First-principles data

an O vacancy near the interface of monoclinic HfO2(001) on amorphous SiO2, 2.6 Å into the monoclinic HfO2 from interface 2, at a site bonded to 4 Hf by HISS (remark: one site in one model; shallow levels aren't counted) -> preferred charge state with EF at the top of the valence band of monoclinic HfO2 2 e, stable charge state for a Fermi level at the conduction band bottom of monoclinic HfO2 0.00 e